Simulation summary

Task: estimate the r²SCAN+rVV10 result for the reaction HfI4 → HfI3* + I* at a full inhibitor layer of acetic acid (bound by AcOH → C2H3O2* + ½ H2; 7.6 per nm²), less one molecule per cell, on bare Ru(0001) (1.57 nm² cell) (remark: not checked against measurements).
Answer: ΔE_rxn (separated reactants → adsorbed products) -2.25 eV

Task: estimate the rev-vdW-DF2 result for the reaction Rh(CH3CH(CH2)CH3)F2* → Rh(CH3CH(CH2)CH3)F* + F* on Al/Rh-terminated RhAl(110) (remark: this method puts whole depositions too far uphill).
Answer: reaction energy with each species adsorbed separately -0.17 eV

Task: estimate the ωB97M-V//r²SCAN+rVV10 result for the reaction O-InMe2* + O3 → O-InMe(OOOMe)* (oxidant's insertion; following O-H* + InMe3 → O-InMe2* + CH4; the grafted In is bonded to one O and one OH of the surface) on OH-terminated α-cristobalite SiO₂(101), 4.9 single SiOH/nm² (lateral cell area of 1.63 nm²) (remark: not checked against measurements).
Answer: overall reaction energy, from the separated reactants to the product -2.84 eV and energy of reaction from isolated reactants to product, at the best site identified -3.18 eV

Q: What does rev-vdW-DF2//r²SCAN+rVV10 give for the reaction MoCl5 → MoCl4* + Cl* at a full inhibitor layer of acetylacetone (enol) (bound by Hacac → C5H7O2* + H*; 2.6 per nm²) on bare C54-TiSi2(001) (1.57 nm² cell) (remark: not checked against measurements; other bonds change too; the inhibitors move aside, over an unknown barrier; the slab has a lower form)?
A: The ΔE_rxn (separated reactants → adsorbed products) is -2.00 eV.